DFT results

formula  symmetry  case  method  theoretical gap between filled and empty levels [eV]
zircon-type lutetium orthovanadate  I4<sub>1</sub>/amd, No. 141  Ir substitutional on vanadium, 1 in 6  DD-RSH-CAM  3.618
MgHfPt<sub>2</sub>Bi<sub>2</sub>  Fdd2, No. 43  neutral Hf self-interstitial, 24-atom cell  DFT-PBEsol  0.000